CH<sub>2</sub>C(O)CHCC(ads) → CHC(O)CHCC(ads) + H(ads) on the Rh(100) surface
functional: r²SCAN+rVV10//rev-vdW-DF2
remark: not checked against measurements
reaction energy for separately adsorbed reactants and products: 0.33 eV

the reaction HCHO* → CH2* + O* on Ir(111) precovered with 1.9 (MeCp) per nm², 1.61 nm² cell
functional: optB88-vdW//rev-vdW-DF2
remark: not checked against measurements; an adsorbed state may be short-lived
reaction energy for separately adsorbed reactants and products: -0.14 eV

reaction Al(N(CH3)2)(iPr-amd)* → Al(N(CH3)2)* + iPr-amd* on Al/Cu-terminated η2-CuAl(001) (axes b < c < a), iPr-amd: N,N'-diisopropylacetamidinate
functional: r²SCAN+rVV10//rev-vdW-DF2
remark: this method puts whole depositions too far uphill
reaction energy for separately adsorbed reactants and products: -0.13 eV

the reaction CNH* → NH* + C* on Al-terminated Ni2Al3(10-11)
functional: rev-vdW-DF2
remark: not checked against measurements
reaction energy for separately adsorbed reactants and products: -1.60 eV

SiClN(CH<sub>3</sub>)<sub>2</sub>* dissociation into N(CH<sub>3</sub>)<sub>2</sub>* and SiCl* on the Co/Si-terminated CoSi<sub>2</sub>(110) surface
functional: rev-vdW-DF2
remark: not checked against measurements
reaction energy for separately adsorbed reactants and products: -0.63 eV

the reaction HCOOH* → HCO* + OH* on Mo(321) precovered with 10.8 F per nm², 1.11 nm² cell
functional: optB88-vdW//rev-vdW-DF2
remark: not checked against measurements; the layer rearranges into a higher form than its reference, and a lower one may exist
reaction energy for separately adsorbed reactants and products: -0.88 eV

the reaction SiF4* → SiF3* + F* on Si-terminated MnP-type RhSi(011) (axes b < a < c) precovered with 15.2 Si per nm², 1.58 nm² cell
functional: rev-vdW-DF2
remark: not checked against measurements
reaction energy for separately adsorbed reactants and products: -0.72 eV

SiH<sub>3</sub>CH<sub>3</sub>(ads) → SiH<sub>2</sub>CH<sub>3</sub>(ads) + H(ads) on Me-amd-precovered (1.9 nm⁻²) Ni/Si-terminated NiSi(111), 1.54 nm² cell, Me-amd: N,N'-dimethylacetamidinate
functional: rev-vdW-DF2
remark: not checked against measurements; the layer rearranges into a higher form than its reference, and a lower one may exist; the search may have missed a lower arrangement of the layer
reaction energy for separately adsorbed reactants and products: -0.97 eV

dissociation of adsorbed Al(Me-amd)(CH<sub>3</sub>)<sub>2</sub> into adsorbed Al(CH<sub>3</sub>)<sub>2</sub> and adsorbed Me-amd on the Al/Ru-terminated (110) surface of RuAl, Me-amd: N,N'-dimethylacetamidinate
functional: r²SCAN+rVV10//rev-vdW-DF2
remark: this method puts whole depositions too far uphill; the slab's lower magnetic state isn't used
reaction energy for separately adsorbed reactants and products: -0.05 eV

(110)-oriented ZnF<sub>2</sub> surface, ligand transfer F* + AlCl(CH3)2 → Cl* + AlF(CH3)2, which hands Cl to a top Zn atom (originally bonded to 5 F; already with 1 Cl in place of as many F), 1.65 nm² cell
functional: RPBE//r²SCAN+rVV10
remark: not checked against measurements
reaction energy with the surface in its lowest-energy configuration found, separated reactants to separated products: -0.18 eV

reaction N2H4* → 2 NH2* on Ru(0001) precovered with 1.9 (MeCp) per nm², 1.59 nm² cell
functional: r²SCAN+rVV10//rev-vdW-DF2
remark: not checked against measurements
reaction energy for separately adsorbed reactants and products: -2.04 eV

the reaction SiCl4* → SiCl3* + Cl* on Si-terminated NiSi2(111) precovered with 3.5 CH3 per nm², 1.15 nm² cell
functional: optB88-vdW//rev-vdW-DF2
remark: not checked against measurements
reaction energy for separately adsorbed reactants and products: -0.90 eV

otherwise adsorbate-free Si(001)-(2×1) slab containing rebonded SB steps, reaction Cl* + H* → HCl(g) (recombinative desorption) at the two atoms of the upper terrace's last dimer (Ge-Cl and Ge-H), 4.73 nm² cell
functional: RPBE//r²SCAN+rVV10
remark: not checked against measurements; a structure isn't fully relaxed; the steps were kept buckled, though a level form with spins is lower in some methods
energy of reaction to the separated products: 1.32 eV
ΔE<sub>rxn</sub> (adsorbed products, before desorption): 1.42 eV
E<sub>des</sub> of the gaseous product: -0.10 eV

the reaction Si3H8* → SiH3SiH2* + SiH3* on Si-terminated TaSi2(10-12) precovered with 6.5 I per nm², 1.53 nm² cell
functional: r²SCAN+rVV10//rev-vdW-DF2
remark: not checked against measurements; the surface itself rearranges; an adsorbed state may be short-lived; it may split as it lands; the layer rearranges into a higher form than its reference, and a lower one may exist; the search may have missed a lower arrangement of the layer
reaction energy for separately adsorbed reactants and products: 1.57 eV

a-InGaZnO<sub>4</sub> with 6.9 OH/nm², reaction O-H* + O-Ta(NtBu)(NEt2)2* → (O)2Ta(NtBu)(NEt2)* + HNEt2 (later ligand exchange; following O-H* + Ta(NtBu)(NEt2)3 → O-Ta(NtBu)(NEt2)2* + HNEt2; the grafted Ta is bonded to two O of the surface), 1.16 nm² cell
functional: HSE06-D3(BJ)//r²SCAN+rVV10
remark: not checked against measurements; one patch of a glass that a learned potential made
energy of reaction to the separated products: 1.24 eV
ΔE<sub>rxn</sub> (adsorbed products, before desorption): 0.88 eV
E<sub>des</sub> of the gaseous product: 0.36 eV

the reaction Si3H8* → SiH3SiH2SiH2* + H* on Si-terminated IrSi(011) (axes b < a < c) precovered with 5.1 F per nm², 1.57 nm² cell
functional: optB88-vdW//rev-vdW-DF2
remark: not checked against measurements; an adsorbed state may be short-lived; it may split as it lands
reaction energy for separately adsorbed reactants and products: -1.14 eV

Si(100)-(2×1), with one H on each dimer atom, etch step (*Si)2(*SiH)SiH + H2O2(g) → (*Si)(*SiH)SiH(OH) + *Si(OH) (H2O2 breaking the Si-Si back bond; doped with As; As in place of a subsurface Si, two bonds from the site), 1.18 nm² cell
functional: RPBE//r²SCAN+rVV10
remark: not checked against measurements; a state is metallic, and so sensitive to the k-mesh; for very heavy doping, and the dopant's effect is uncertain by about 0.1 eV; other bonds change too
ΔE (separated reactants → product): -3.16 eV

the reaction CHNCH* → CHNC* + H* on Pt(111)
functional: rev-vdW-DF2
remark: not checked against measurements
reaction energy for separately adsorbed reactants and products: 0.21 eV

the reaction COH* → OH* + C* on Si-terminated ZrSi2(021) (axes c < a < b)
functional: optB88-vdW//rev-vdW-DF2
remark: not checked against measurements
reaction energy for separately adsorbed reactants and products: -2.11 eV

(101) face of α-cristobalite SiO<sub>2</sub> carrying 4.9 NH<sub>2</sub> per nm², etch step (*O)SiF3 + HF(g) + HF(g) → *OH + HF(g) + SiF4(g) (HF breaking the last Si-O back bond, with a second HF as the proton's relay; once the site has reacted with 2 HF), 1.63 nm² cell
functional: HSE06-D3(BJ)//r²SCAN+rVV10 with a ωB97M-V cluster correction
remark: not checked against measurements; the surface is metastable, as it has a lower form
ΔE<sub>rxn</sub> with reactants and products at infinite separation: 0.17 eV
reaction energy before product desorption (relative to isolated reactants): -0.88 eV

reaction Mo((CH3)3CNH)((CH3)3CN)(NH2)* → Mo((CH3)3CNH2)((CH3)3CN)(NH)* on Mo/N-terminated β-Mo2N(001)
functional: r²SCAN+rVV10//rev-vdW-DF2
remark: this method puts whole depositions too far uphill; the program warned about an electronic state
reaction energy for separately adsorbed reactants and products: 0.78 eV

amorphous As2Se3, reaction Se-Se + H2O → Se-OH + H-Se of one molecule with one Se-Se bond, lowest found in a search over such bonds
functional: r²SCAN on r²SCAN+rVV10 geometries
remark: the same calculation in r2SCAN+rVV10 missed its lab check on reaction energies; a learned potential made the glass
E(product) − E(empty glass) − E(free molecule): 1.10 eV

Si<sub>2</sub>H<sub>6</sub>* + Cl* ⟶ SiH<sub>3</sub>SiH<sub>2</sub>* + HCl* over the Si-terminated tetragonal-phase MoSi<sub>2</sub>(112) slab precovered with 4.8 Cl atoms per nm², 1.24 nm² cell
functional: rev-vdW-DF2
remark: not checked against measurements; the surface itself rearranges; the layer rearranges into a higher form than its reference, and a lower one may exist
reaction energy for separately adsorbed reactants and products: 0.52 eV

bare MgO(100), etch step SF4(g) → F (on 1 Mg) + SF3 (on 2 Mg and 1 O), with the surface's Mg-O parted (SF4 breaking its S-F bond), 1.41 nm² cell
functional: rev-vdW-DF2//r²SCAN+rVV10
remark: not checked against measurements
ΔE (separated reactants → product): -0.73 eV